Calculated properties

We ran PBEsol+D3 on KNaBeGeCl6 (space group R3) (remark: doubtful: it includes the strain energy of another functional's geometry) and found that its mixing enthalpy with respect to R3 K2BeGeCl6 and R3 Na2BeGeCl6 is 8.669 meV atom⁻¹.